Simulation summary

At the DFT (PBEsol) level, KEuHfWO6 (F-43m) (under an applied pressure of 4.5 GPa) (remark: doubtful) shows an electronic DOS in a window of about ±0.2 eV centered on the Fermi energy of 0.292 states/eV per atom and an electron spin polarization in an energy window around EF of 30.02 %. At the rev-vdW-DF2 level, Sc3Zn (Pm-3m) shows an electronic DOS in a window of about ±0.2 eV centered on the Fermi energy of 1.408 states/eV per atom and an average band velocity magnitude at EF of 1.753 10⁵ m/s. At the DFT (PBEsol) level, PtPdNi2Ge4 (Pm) (uniaxial strain ∥ [010]: -1.5%) shows an electronic DOS in a window of about ±0.2 eV centered on the Fermi energy of 0.367 states/eV per atom, an energy difference ΔE with respect to the unstrained lattice of 1.106 meV per atom and a uniaxial stress (tension positive) of -1.516 GPa. At the LDA (VWN)+SOC level, a 2D sheet of NbSSe (both in-plane lattice constants changed by +0.5%) shows an electronic DOS in a window of about ±0.2 eV centered on the Fermi energy of 0.901 states/eV per atom. According to DFT (PBEsol), WHf4C5 (R-3m) has an electronic DOS in a window of about ±0.2 eV centered on the Fermi energy of 0.203 states/eV per atom. At the DFT-LDA level, Ce3Ga (Pm-3m) (under an applied pressure of 0.5 GPa) shows an electronic DOS in a window of about ±0.2 eV centered on the Fermi energy of 3.007 states/eV per atom and an average band velocity magnitude at EF of 1.498 10⁵ m/s. At the r2SCAN meta-GGA level, NbMoTe4 (P-6m2) shows an electronic DOS in a window of about ±0.2 eV centered on the Fermi energy of 0.516 states/eV per atom. At the DFT-LDA level, TaW2N3 (P-6m2) shows an electronic DOS in a window of about ±0.2 eV centered on the Fermi energy of 0.404 states/eV per atom.